DFT results

compound	symmetry	case	functional	result	measured
CsInBiH	P3m1	-2% (0001) biaxial strain	r²SCAN	absorption edge at α = 10 μm⁻¹ 1.818 eV; R at 589 nm 29.15 %; RI at 589 nm 3.234; imaginary refractive index (589 nm) 0.575; RI at 193 nm 0.787; imaginary refractive index (193 nm) 1.651	-
Ge2SiN4	I-42d	-1% uniaxial strain along [001]	r²SCAN	absorption edge at α = 10 μm⁻¹ 4.972 eV; R at 589 nm 15.07 %; RI at 589 nm 2.269; imaginary refractive index (589 nm) 0.000; RI at 193 nm 2.778; imaginary refractive index (193 nm) 0.783	-
OsO4	C2/c	pressurized to 1.5 GPa	ωB97X	absorption edge at α = 10 μm⁻¹ 9.583 eV; R at 589 nm 8.571 %; RI at 589 nm 1.828; imaginary refractive index (589 nm) 0.000; RI at 193 nm 2.021; imaginary refractive index (193 nm) 0.000	-
K2PbSnGeS4	Cm	-	HSE	absorption edge at α = 10 μm⁻¹ 1.861 eV; R at 589 nm 29.05 %; RI at 589 nm 3.128; imaginary refractive index (589 nm) 0.770; RI at 193 nm 1.399; imaginary refractive index (193 nm) 2.207	-
ordered Hf2Zr0.5Ti0.5N2O3	Cm	pressurized to 2 GPa	M06-2X	absorption edge at α = 10 μm⁻¹ 6.778 eV; R at 589 nm 11.47 %; RI at 589 nm 2.025; imaginary refractive index (589 nm) 0.000; RI at 193 nm 2.499; imaginary refractive index (193 nm) 0.000	-
Ag3PO4	P-43n	-	SCAN	absorption edge at α = 10 μm⁻¹ 4.111 eV; R at 589 nm 13.01 %; RI at 589 nm 2.126; imaginary refractive index (589 nm) 0.065; RI at 193 nm 2.008; imaginary refractive index (193 nm) 0.972	refractive index = 1.975 (cubic H2_1, at 589 nm)
CdNb2O6	C2/m	-2.4% (001) biaxial strain	HSE	absorption edge at α = 10 μm⁻¹ 5.557 eV; R at 589 nm 12.84 %; RI at 589 nm 2.117; imaginary refractive index (589 nm) 0.000; RI at 193 nm 2.970; imaginary refractive index (193 nm) 1.161	-
Pb2ZrSnO6	P4/mmm	-	r²SCAN	absorption edge at α = 10 μm⁻¹ 3.936 eV; R at 589 nm 18.78 %; RI at 589 nm 2.530; imaginary refractive index (589 nm) 0.000; RI at 193 nm 2.347; imaginary refractive index (193 nm) 1.985	-
BN	F-43m	+3.6% shear, axes [110] and [001]	v2-sregTM	absorption edge at α = 10 μm⁻¹ 9.045 eV; R at 589 nm 13.35 %; RI at 589 nm 2.151; imaginary refractive index (589 nm) 0.000; RI at 193 nm 2.409; imaginary refractive index (193 nm) 0.000	unstrained BN (zincblende, F-43m): refractive index = 2.1 (300 K)
double perovskite Sr2AlTaO6	Fm-3m	+2% uniaxial strain along [110]	GGA-PBEsol	absorption edge at α = 10 μm⁻¹ 4.395 eV; R at 589 nm 13.81 %; RI at 589 nm 2.183; imaginary refractive index (589 nm) 0.000; RI at 193 nm 2.008	-
ordered Sr0.5Ca0.5Se2	P4/nbm	-	evGW0@PBEsol	absorption edge at α = 10 μm⁻¹ 3.460 eV; R at 589 nm 19.48 %; RI at 589 nm 2.580; imaginary refractive index (589 nm) 0.000; RI at 193 nm 2.368; imaginary refractive index (193 nm) 1.556	-
Ba3PbO4	Amm2	-	r²SCAN	absorption edge at α = 10 μm⁻¹ 3.197 eV; R at 589 nm 16.37 %; RI at 589 nm 2.359; imaginary refractive index (589 nm) 0.000; RI at 193 nm 1.732; imaginary refractive index (193 nm) 0.867	-
InPbGaF6	P312	-	r²SCAN	absorption edge at α = 10 μm⁻¹ 3.720 eV; R at 589 nm 7.969 %; RI at 589 nm 1.787; imaginary refractive index (589 nm) 0.000; imaginary refractive index (193 nm) 0.556	-
In3Al2P3As2	Cm	-	r²SCAN	absorption edge at α = 10 μm⁻¹ 2.627 eV; R at 589 nm 31.27 %; RI at 589 nm 3.528; imaginary refractive index (589 nm) 0.178; RI at 193 nm 1.386; imaginary refractive index (193 nm) 2.611	-
ordered Mg0.5Cd0.5S0.5Te0.25Se0.25	Pm	-	mTASK	absorption edge at α = 10 μm⁻¹ 4.492 eV; R at 589 nm 12.11 %; RI at 589 nm 2.067; imaginary refractive index (589 nm) 0.000; RI at 193 nm 2.033; imaginary refractive index (193 nm) 0.822	-
ZnIn2S2TeSe	P1	-	rMS-RPBEl	absorption edge at α = 10 μm⁻¹ 2.463 eV; R at 589 nm 25.93 %; RI at 589 nm 3.061; imaginary refractive index (589 nm) 0.196; RI at 193 nm 1.911; imaginary refractive index (193 nm) 1.940	-